DFT results

Crystal	Symmetry	Case	Functional	Remark	Result
amorphous InGaZnO4 of low density (5.53 g/cm³)	-	Zn atom (neighbours O at 1.87, 2.02, 2.08 and 2.20 Å; H at 1.69 Å; nearest metal In at 2.90 Å; 1.69 Å from the defect) at interstitial H (charge 0; as H on metal; nearest metals Zn at 1.7 Å, In at 2.4 Å, Zn at 2.7 Å, Zn at 3.0 Å and Zn at 3.8 Å)	DFT (r2SCAN)	a learned potential made the glass; the structure isn't a minimum in HSE06; this form is never the stable one in HSE06	spin-up minus spin-down s-electron count in the atomic PAW sphere -0.013 electrons; p-orbital spin population in the atom's PAW sphere 0.013 electrons; atomic d spin population ρd within the PAW radius 0.094 electrons
unsupported 6-cation-layer slab model of the (11-20) surface of α-Al2O3 (corundum, R-3c)	-	planes indexed in a 4.8 Å × 4.8 Å × 13.0 Å cell, no surface passivation, after in-plane cell relaxation, using pre-relaxation areas	r²SCAN+rVV10	not checked against measurements; the k-mesh can miss a band edge	electron affinity measured from the bulk EC to the mean of the two surface vacuum levels 1.66 eV
free-standing (-101) slab of monoclinic (P21/c) Hf0.5Zr0.5O2 with 8 cation layers	-	interleaved Hf and Zr planes, both faces modified with 1 NH-for-O replacement(s) each per 35 Å² cell	r²SCAN+rVV10	not checked against measurements	average M–NH bond length for surface NH coordinated to 2 cations 2.11 Å; average net charge from Bader analysis of surface NH attached to 2 metal centers -1.18 e; average bond length of 3-fold coordinated surface O 2.11 Å; mean Bader charge of 3-coordinate oxygen at the surface -1.31 e
gaseous Ge(CH2Ph)Cl3	-	-	PBE0-D3(BJ)	-	Ge-C bond length (central atom to ligand) 1.944 Å; Ge-Cl bond length (central atom to ligand) 2.138 Å; IAO atomic charge at the Ge centre 1.03 e; q_Bader(Ge), central atom 1.84 e
reaction [Cu(H2O)4]⁺ + CHO2⁻ ⇌ [Cu(CHO2)(H2O)2] + 2 H2O in aqueous solution	-	ligand, in any protonation state: formate	PBE0-D3(BJ)/SMD//B3LYP-D4 with no outer waters	the same calculation in ωB97M-V/SMD missed its lab check; the method's mean absolute error on like measurements is 8.8 log units	common logarithm of the equilibrium binding constant at 25 °C 6.6
reaction Ni(cyclo[C(CHCH3)CHCHCHCH])* → Ni* + cyclo[C(CHCH3)CHCHCHCH]* on Al/Ni-terminated NiAl(110) precovered with 2.1 I per nm²	-	A = 0.94 nm²	rev-vdW-DF2	this method puts whole depositions too far uphill	reaction energy with each species adsorbed separately 0.66 eV
bare Rh(111)	-	reaction SiH2Cl* → SiH2* + Cl* (further dissociation; following SiH2Cl2 → SiH2Cl* + Cl*; the grafted Si is bonded to three Rh of the surface), 0.99 nm² cell	rev-vdW-DF2//r²SCAN+rVV10	not checked against measurements; its electronic state is in doubt; r2SCAN+rVV10's magnetism here may be an artefact	energy of the products relative to the reactants -0.52 eV
amorphous CaMgSi2O6	-	reaction Mg-O + H2O → Mg-OH + H-O of one molecule with one Mg-O bond, at one 2.02 Å bond picked for a low transition state and for a low product, with the attacked Mg bonded to 5 O, and the leaving O to 1 Si, 1 Mg and 1 Ca at angles of 88° and 118° to the bond	rev-vdW-DF2 on r²SCAN+rVV10 geometries	not checked against measurements; a learned potential made the glass; other bonds change too; the search is unsure in glasses with a metal; includes a lasting rearrangement of the glass	reactant complex energy with respect to the isolated molecule and the empty glass -1.19 eV
clean (110) surface of molybdenum	-	reaction Mo(MeCp)(CO)2(NO) → Mo(MeCp)(CO)2(NO)* (between the inhibitors; Mo(MeCp)(CO)2(NO) = dicarbonyl(methylcyclopentadienyl)(nitrosyl)molybdenum) at a full inhibitor layer of butanethiol (bound by BuSH → C4H9S* + ½ H2; 5.9 per nm²), less one molecule per cell,, supercell area of 1.54 nm²	r²SCAN+rVV10	not checked against measurements; other bonds change too; the inhibitors move aside, over an unknown barrier	reaction energy to the adsorbed products, relative to the separated reactants -2.01 eV
cyclo[CCH2CH2CCHCH2CH2CH]* + O* → cyclo[CCCH2CH2CCHCH2CH2]* + OH* on Ir(211)	-	-	optB88-vdW//rev-vdW-DF2	the same calculation in rev-vdW-DF2 missed its lab check; a much lower path may exist	activation energy Ea (reference: reactants adsorbed separately) 1.91 eV
an isolated pair of neutral Ga and Zr atoms	-	lowest electronic state found, relative to the separate atoms	scalar-relativistic MP2	not checked against measurements; less sure, as one determinant describes the pair poorly	E_int at R = 1.5 Å 16.78 eV; E_int at R = 1.6 Å 10.75 eV; E_int at R = 1.8 Å 4.010 eV
Si dangling bond backed by two C and one N near the nitrided SiO2/4H-SiC(11-20) interface	-	0.6 Å into the 4H-SiC from interface 2, total charge 0, reaction: Si• + H2O → Si-OH + H	r²SCAN + harmonic transition-state theory	one path at one site in one model; the bonds that change differ from those named; an end point may not be fully relaxed; the reactants have a lower arrangement; only H's modes are counted; no tunnelling; not checked against measurements	H/D KIE for the forward step at 125 °C 4.9; H/D KIE for the forward step at 400 °C 2.7
P21/c HfO2 co-doped with 3.12% La on the cation sublattice and 1.56% F on the anion sublattice	-	fully relaxed, single Hf31LaO63F SQS	r²SCAN+rVV10	-	theoretical density 10.034 g/cc; effective infrared-active mode frequency 339 cm^-1
interstitial H in non-crystalline In-Ga oxide of metal ratio In:Ga = 2:1	-	total charge -1, r(H–Ga) = 1.58 Å, r(H–In) = 2.28 Å, r(H···O) = 2.49 Å to the nearest O	DFT (r2SCAN)	a learned potential made the glass; this method's wavenumbers just missed their lab check	highest hydrogen mode frequency, harmonic 1786 cm^-1; Bader charge on H -0.41 e
amorphous SiO2 with a surface OH density of 4.1 nm⁻²	-	etch step (*O)Si(OH)3 + H2O(g) + H2O(g) → *OH + H2O(g) + Si(OH)4(g) (H2O breaking the last Si-O back bond, with a second H2O as the proton's relay; once the site has reacted with 2 H2O), at the Si atom initially coordinated to four O atoms at 1.61, 1.61, 1.63 and 1.65 Å, breaking the 1.63 Å bond, 1.45 nm² supercell	r²SCAN+rVV10	one patch of a glass that a learned potential made; one site of one small amorphous model; the surface is metastable, as it has a lower form	transition-state imaginary frequency ν‡ (lower limit) 216 cm^-1
AlN(0001) with 0.75 ML NH2 and 0.25 ML NH3 on the top-layer Al atoms	-	band of the Al-N stretch of NH3 bonded to Al (mixed with the motion of the slab's own bonds; wag of NH2 bonded to Al; 4 modes per cell), simulation cell of 1.0 nm²	DFT-PBEsol	not checked against measurements; the slab has an unscreened polarization field; rough, from few k-points	integrated IR absorption intensity per cell, summed over both in-plane polarisations 340 km/mol
one Ca atom on a free-standing pristine TaS2 monolayer with the trigonal prismatic 1H structure	-	-	rev-vdW-DF2	not checked against measurements	trans-sheet penetration energy barrier measured from the as-landed position 5.25 eV
V_O defect in the interface region of a-HfO2 on a-InGaZnO4	-	0.7 Å into the amorphous HfO2 from interface 2, total charge 0, reaction: the O vacancy + H2 → 2 H on its cations	hybrid DFT (HSE06)	one path at one site in one model; not checked against measurements	energy of the transition state relative to the final state 1.23 eV
surface reaction Al(CH3CH(CH2)CH3)2(ads) + TiBr4(ads) → Al(CH3CH(CH2)CH3)2Br(ads) + TiBr3(ads) on Al-terminated Al3Ti(110)	-	-	r²SCAN+rVV10//rev-vdW-DF2	this method puts whole depositions too far uphill; may include the slab's own magnetism; the program warned about an electronic state	reaction energy with each species adsorbed separately 0.14 eV
InAs	P63mc	extrinsic stacking fault on (0001), repeated every 53 Å	TASK on r²SCAN geometries	not checked against measurements; a shift away from the gap comes only from the repetition	calculated bandgap narrowing 0.017 eV; valence band maximum relative to that of the perfect crystal -0.005 eV; CBM shift relative to the perfect crystal -0.022 eV
tetragonal barium metatitanate	P4mm	substitutional B on the Ti site (B_{Ti}), chemical potentials referenced to the elemental phases	hybrid DFT (HSE06)	the perfect host is probably unstable at 0 K; a hybrid suits this metal reservoir poorly; not checked against measurements	energy of defect formation with the Fermi level at the gap centre 4.27 eV; defect charge state q (EF at midgap) -1 e; E_f(q = -1, EF = E_VBM) 5.95 eV
gaseous Co(nacnac)2	-	nacnac: N,N'-dimethyl-2,4-pentanediiminato	ωB97M-V//PBE0-D3(BJ)	-	relative energy of the broken-symmetry doublet (quartet = 0) 59.9 kJ mol⁻¹
hexagonal elemental silicon	P6_3/mmc	Ti-on-Si substitutional defect at the (0001)-plane I3 (T2) SF, net charge 0 e	r²SCAN (VASP)	not checked against measurements	ΔE_seg (site adjacent to the fault plane, nearest position, negative = segregation favored) 0.087 eV; E_seg at the most stable site near the fault, negative for binding 0.069 eV; change in fault energy per 1% of sites, estimated for a dilute random solid solution 6.2 mJ/m²
the gas-phase dissociative electron attachment e⁻ + TiCp(OH) → Ti(OH)⁻ + Cp	-	-	CCSD(T)//ωB97X-D3(BJ)	not checked against measurements	Eth (thermochemical, 0 K) 3.94 eV